crystal  symmetry  case  method  result
InO$_{7}$ScSi$_{2}$  Imma, No. 74  -  SevenNet-0 (machine-learned potential)  volume 10 Å³/atom
H$_{6}$NiSr(11$\bar{2}$0)  R$\bar{3}$m, No. 166  9.3 Å slab  DFT-PBEsol  surface energy 0.6 J/m2
CuInTe2  I-42d  Ga substituting for In, 1 in 8  PET-OMAD-S (machine-learned potential)  substitution energy 0.0 eV
Au$_{2}$ORb$_{4}$  C2/m, No. 12  neutral rubidium vacancy (16-fold site), 35-atom supercell  r2SCAN50  net spin moment of the cell 1 μB; largest spin moment on one atom 0.104 μB